Within ωB97M-V//r²SCAN+rVV10, the reaction O-H* + Hf(OtBu)4 → O-Hf(OtBu)3* + tBuOH (Hf(OtBu)4 = tetrakis(tert-butoxo)hafnium) at a full inhibitor layer of bis(dimethylamino)dimethylsilane (bound by SiMe2(NMe2)2 + H* → SiC4H12N* + C2H7N; 2.1 per nm²), less one molecule per cell, on a-SiO2 slab with 4.1 surface OH per nm² (surface cell area 1.45 nm²) (remark: not checked against measurements; one patch of a glass that a learned potential made; the reference layer relaxed to a lower form; the slab has a lower form) is found to have an apparent activation energy relative to the separated reactants of -0.74 eV, an E(adsorbed products) − E(separated reactants) of -1.27 eV and a reaction energy between isolated reactants and isolated products of -0.84 eV.